Q: What does r2SCAN+rVV10 give for Ag2HgSnSe2S2 (C2)?
A: The ΔE_f is -0.28 eV per atom.

Q: What does DFT-PBEsol give for Cr3GeN (P-421m, tetragonal) (remark: the magnetic order is undecided)?
A: The total magnetic moment per atom is 0.10 μ_B/atom.

Task: estimate the DFT-HSE06 result for LaSbS3 (Pna21).
Answer: calculated E_g 0.71 eV

Q: What does DFT-r2SCAN give for La3BeCrS7 (P63, hexagonal)?
A: The crystallographic density D_x is 4.34 g/cm^3, the energy above the convex hull of competing phases is 25 meV/atom and the E_coh per atom is 5.29 eV per atom.